Calculated properties

## GaAs(110) surface with every top-layer Ga capped by one OH and every top-layer As capped by one H, reaction O-H* + SiMe3(NMe2) → O-SiMe3* + HNMe2 (first ligand exchange), 1.35 nm² supercell
ωB97M-V//r2SCAN+rVV10 results
remark: not checked against measurements
adsorption energy before reaction (negative if bound): -0.73 eV
E(separated products) − E(separated reactants): -1.02 eV
energy of reaction from isolated reactants to adsorbed products, before any product desorbs: -1.48 eV
energy cost of desorbing the gaseous product from the surface: 0.46 eV

## interstitially incorporated Pt in amorphous TiN, atom relaxed after insertion at the largest voids, unweighted mean over sites
r2SCAN meta-GGA results
remark: a learned potential made the glass
net Bader charge on Pt at the saddle point of the lowest-barrier jump: -1.13 e
QTAIM atomic volume of Pt at the saddle point of the hop with the smallest migration barrier: 24.9 Å3
magnetic moment of Pt at the saddle point of the lowest-barrier hop: 0.0 μB
distance from Pt to its nearest atom at the easiest hop's saddle: 2.24 angstrom

## adsorbed CHCHCCHCH on Al-terminated θ-CuAl2(001)
RPBE//rev-vdW-DF2 results
remark: the same calculation in rev-vdW-DF2 missed its lab check
formation energy ΔEf with respect to gaseous CH4 and H2: 6.61 eV

## Si, C–Pt complex (C_i–Pt_Si), charge +1, spin 1/2, about Cs symmetry, nucleus: Si with 4 Si at 2.34 to 2.36 Å, 3.19 Å from the atom with the most spin, mean of 2 alike
PBEsol on HSE06 geometries results
∫(ρ↑ − ρ↓) dV over the atom's Voronoi cell: 0.036 electrons